Formula & Space group & Method & E$_{f}$ [eV/atom] \\
\hline
MoO(AsO4) & Cc & r²SCAN+U & -1.66 \\
Mo$_{7}$Si$_{15}$O$_{41}$(BO$_{3}$)(PO$_{4}$) & P1, triclinic & r²SCAN+U & -2.64 \\